First-principles data

monoclinic Cs3KLi2(PO4)2 (P21/m)
functional: r2SCAN meta-GGA
K0: 36 GPa